Calculated properties

low-density a-InGaZnO4 (ρ = 5.24 g/cm³), Ga atom (bonded to 4 O at 1.80 to 1.92 Å), non-defective cell, melt-quench realization 6 / LAK on r2SCAN geometries (remark: such values missed their lab check; a learned potential made the glass) / ⁷¹Ga C_Q: 27.0 MHz